Computed values

dititanium nitride (P42/mnm, tetragonal), bound H–vacancy pair, with the vacancy on the Ti site,, H coordination: 3 Ti + 1 N, incl. E_f of the Ti vacancy, μ_H from H2(g), μ_Ti from elemental Ti by DFT (r2SCAN) (remark: not checked against measurements) -> dissolution energy neglecting zero-point vibrations 2.98 eV, solution energy E_sol including zero-point energy 3.02 eV
Si22C22O33H66 supercell representing low-k OSG (SiCOH) with one terminal methyl per Si, one triplet O2 molecule, guest in the most stable position of one cell, its centre 1.1 Å from the nearest atom of the empty glass, nearest guest–host pair O–H at 2.60 Å by PBE0-D3(BJ) on r2SCAN+rVV10 geometries (remark: not checked against measurements; the glass is a bond-switching model; the search can miss sites where the gas takes an electron or reacts) -> binding energy of the dissolved species in the host (free gas as zero, negative if bound) -0.16 eV